MoHfCN (P3m1, trigonal), -3.6% (0001) biaxial strain
functional: DFT-r2SCAN
strain normal to the (0001) plane: 3.376 %

SnGe3 (P-3m1), +4.5% biaxial strain in the (0001) plane
functional: DFT-PBEsol
strain normal to the (0001) plane: -1.519 %